Simulation summary

HSE06 on r2SCAN geometries run on amorphous InGaZnO4 quenched at 270 K/ps, O atom (bonded to 3 In and 1 Ga; 3.28 Å from the defect) at interstitial H (charge +1; as a hydroxyl; nearest metals Ga at 2.3 Å, Ga at 2.5 Å, In at 3.2 Å, Ga at 3.4 Å and In at 3.5 Å) (remark: such values missed their lab check; a learned potential made the glass; includes a lasting rearrangement of the glass) finished: electric quadrupole coupling constant C_Q of the O-17 nucleus = 2.65 MHz